Sn3TiS7Se (P3m1); PBEsol (remark: doubtful: the gap is so narrow that the bands may be inverted); hole mass (harmonic mean over directions): 0.554 m_e